Simulation summary

[rVV10] HfZr2Se3S3 (space group P1): energy of formation = -1.50 eV/atom
[DFT-HSE06] BaCuZnSn intermetallic (space group R3m): energy of formation = -0.29 eV/atom
[PET-MAD-S 1.6 (machine-learned potential)] Ti4HfRu intermetallic (space group P4/mmm): energy of formation = -0.26 eV/atom
[DFT-HSE06] Ba4Pd2CuAuP4 (space group Imm2): energy of formation = -1.01 eV/atom
[DFT-HSE06] HfTiRuN3 (hafnium titanium ruthenium nitride) (space group I4mm) (remark: doubtful: it includes the strain energy of another functional's geometry): energy of formation = -1.12 eV/atom
[DFT-r2SCAN] InGeO3 (space group P-31m): energy of formation = -1.67 eV/atom
[DFT-HSE06] NbNi6Sn intermetallic (space group P4/mmm): energy of formation = -0.19 eV/atom
[AM05] CaC4O4 (space group I41/amd): energy of formation = -1.15 eV/atom
[SevenNet-0 (machine-learned potential)] Rb2CdF2Cl2 (space group I4/mmm): energy of formation = -2.12 eV/atom
[RPA@r2SCAN] BaCaBO3F (space group P-6): energy of formation = -3.31 eV/atom
[DFT-PBEsol] Sr2Mn2OTe2F2 (space group I4/mmm): energy of formation = -2.00 eV/atom
[DFT-r2SCAN] CsRb4I4Cl (space group Immm): energy of formation = -1.92 eV/atom